Calculated properties

According to r²SCAN, an H atom (of a hydroxyl; nearest O at 1.007 and 1.53 Å; its O has Ga at 2.09 Å (which has 5 O), In at 2.23 Å (5 O), In at 2.35 Å (6 O)) at interstitial H (charge +1; as a hydroxyl; nearest metals Ga at 2.3 Å, In at 2.4 Å, In at 2.6 Å, Ga at 2.7 Å and In at 2.9 Å) in amorphous In-Ga oxide (In:Ga = 1:2) (remark: such values missed their lab check, which had only other elements; a learned potential made the glass) has a quadrupole coupling C_Q of ²H of 0.168 MHz and a field-gradient asymmetry η of 0.12.
According to HSE06 (partly with r²SCAN force constants) + T-matrix and Boltzmann transport, Re on Ga's site in wurtzite GaN (P63mc) (charge +2, 2 unpaired electrons, no free-carrier scattering, 1e20 defects/cm³, averaged over directions) (remark: the same calculation in r2SCAN missed its lab check on dopants that give free carriers; the defect's scattering is probably a little low; leaves out scattering by the defect's spin or reorientation; from a small supercell, whose images affect the defect strongly) has a lattice thermal conductivity at 300 K (free paths limited by boundaries to 20 nm) of 15.2 W/(m K), a lattice thermal conductivity at 300 K (free paths limited by boundaries to 100 nm) of 29.4 W/(m K) and a lattice thermal conductivity at 300 K (free paths limited by boundaries to 1000 nm) of 48.9 W/(m K).
At the HSE06-D3(BJ)//r²SCAN+rVV10 level, the reaction O-H* + InMe3 → O-InMe2* + CH4 (first ligand exchange) on β-Si3N4(0001) with 6.0 OH and 6.0 NH per nm² (1.50 nm² cell) (remark: not checked against measurements) shows an adsorption energy before reaction (negative if bound) of -0.86 eV, a reaction energy (from the separated reactants to the separated products) of -1.53 eV, a reaction energy (from the separated reactants to the separated products, at the best site found) of -1.55 eV, a reaction energy (from the separated reactants to the adsorbed products, before desorption) of -1.74 eV and a desorption energy of the gaseous product of 0.21 eV.
According to DD-PBE0 on HSE06 geometries, Zr-site Ta paired with O-site Cl in baddeleyite (zirconia) (charge +1, spin 1/2, on the O site with 3 Zr at a mean 2.09 Å, about C1 symmetry, nucleus: Zr with 7 O at 2.04 to 2.25 Å, 3.34 Å from the atom with the most spin) (remark: hardly checked against measurements for such a metal; the isotropic part is numerically unsure by about 3 MHz; the isotropic part lacks core polarization) has an isotropic ⁹¹Zr hyperfine coupling a of -12.8 MHz.
According to HSE, a substitutional N impurity paired with a substitutional Mg impurity in cubic diamond (carbon) (in its lowest form at each charge) has a change in formation energy at a hydrostatic volume change of -1.5% (charge 0) of 436 meV, a change in formation energy at a hydrostatic volume change of +1.5% (charge 0) of -429 meV, a change in formation energy at -2% biaxial strain in the (001) plane in the most favourable orientation (charge 0) of 919 meV, a change in formation energy at +2% biaxial strain in the (001) plane in the most favourable orientation (charge 0) of -1102 meV, a change in formation energy at -1% strain under uniaxial stress along [110] in the most favourable orientation (charge 0) of 191 meV and a change in formation energy at +1% strain under uniaxial stress along [110] in the most favourable orientation (charge 0) of -284 meV.
At the G0W0@ωB97X-D3(BJ)//ωB97X-D3(BJ) level, gaseous AsO(OH)2 (name: dihydroxooxoarsenic) (remark: not checked against measurements) shows a binding energy of occupied level 7 (counted from the highest, with levels of like energy grouped) of 13.2 eV, a binding energy of occupied level 8 (counted from the highest, with levels of like energy grouped) of 13.6 eV, a binding energy of occupied level 9 (counted from the highest, with levels of like energy grouped) of 13.9 eV, a binding energy of occupied level 10 (counted from the highest, with levels of like energy grouped) of 14.4 eV, a binding energy of occupied level 11 (counted from the highest, with levels of like energy grouped) of 14.6 eV and a binding energy of occupied level 12 (counted from the highest, with levels of like energy grouped) of 14.9 eV.
According to LAK with a full core hole on r²SCAN geometries, an O atom (of a hydroxyl; neighbours Ga at 2.02 Å (which has 5 O), Ga at 2.06 Å (5 O), Zn at 2.06 Å (5 O); H at 0.985 Å; 0.98 Å from the defect) at interstitial H (charge +1; as a hydroxyl; nearest metals Ga at 2.6 Å, Zn at 2.6 Å, Ga at 2.6 Å, Ga at 2.9 Å and Ga at 3.3 Å) in amorphous InGaZnO_x (In/Ga/Zn molar ratio 2/3/1) (remark: such values missed their lab check; a learned potential made the glass) has a shift of the onset of the O K-edge absorption (relative to the same atom without the defect) of 1.67 eV and a shift of the centroid of the O K-edge absorption (relative to the same atom without the defect) of 0.94 eV.
At the r²SCAN+rVV10 level, perovskite-type BaTiO₃ in which sodium replaces 4 of the barium atoms and tantalum replaces 4 of the titanium atoms in 8 formula units (one quasi-random cell, stress-free, space group Cc, pseudocubic axes a ≤ b ≤ c) (remark: not checked against measurements; the cell is polar, so this may be a frozen ferroelectric's response; includes local shifts around the defects) shows an ionic polarization from formal charges of 12.1 μC/cm².
At the B3LYP-D4/C-PCM level, the second transition state in the aqueous cleavage of the In-O bond of In(OH)2(H2O)-OSn(OH)3 (a cluster model of an oxide of In, Ga, Zn or Sn, such as IGZO or ITO) by HF with H3O⁺ (3 further explicit waters, etchant at 1 mol/L, its parts already together, a path on which the metal first binds the new group; at this point: In-O breaks) shows a In-O distance (bond to the leaving group) of 2.845 Å.
According to r²SCAN, zinc interstitial at the Ga-core 30-degree Shockley partial in gallium phosphide (F-43m) (Burgers vector 1/6⟨112⟩, line along ⟨110⟩, glide plane (111), core structure: glide set, with its core atoms paired along the line, one defect per 15.4 Å of line) (remark: not checked against measurements) has a transition level above the bulk valence band (+2/0, at the core) of 0.82 eV and a transition level above the bulk valence band (+2/0, in the bulk) of 0.95 eV.
According to r²SCAN+rVV10, a C atom (in C8H17FeN2; bonded to 3 H and C; C-C 1.53 Å; one of 4 alike) of the adsorbed product of the step O-H* + Fe(iPr-amd)2 → O-Fe(iPr-amd)* + HiPr-amd (iPr-amd = N,N'-diisopropylacetamidinato) on α-cristobalite SiO2(101) with 4.9 single silanols per nm² (coverage 0.61 per nm²) (remark: the product may have lower forms) has a bond length C-H of 1.09 Å and a height above the adsorbate-free surface's top heavy atom of 1.8 Å.
According to HSE06 on r²SCAN+rVV10 geometries, polar orthorhombic (Pca21) ZrO2 with Mg on 6.25% of the cation sites and compensating vacancies on 3.12% of the O sites (clamped to the polar phase's (111) plane at 0% biaxial strain, in its own lowest orientation, one quasi-random Zr30Mg2O62 cell) (remark: not checked against measurements) has an energy relative to the polar Pca21 film of -1.2 meV per formula unit.